First-principles data

crystal, space group, system, theory, result
trigonal HgAsSb, "P3m1, trigonal", -, DFT (PBEsol), Voigt–Reuss–Hill shear modulus 18.21 GPa; E_Hill 47.93 GPa; elastic constant C11 81.50 GPa; elastic constant C12 21.54 GPa; elastic constant C13 32.79 GPa; elastic constant C33 55.83 GPa
hexagonal CuAu2Y3Mg3, "P-62m, hexagonal", "(11-20) biaxial strain, ε_∥ = +2.4%, ε_⊥ = 0", DFT (PBEsol), "average DOS within approximately ±0.2 eV of the Fermi level 0.801 states/eV per atom; strain-induced change in total energy 11.84 meV atom⁻¹; average in-plane normal stress (+ tensile, − compressive) 3.530 GPa"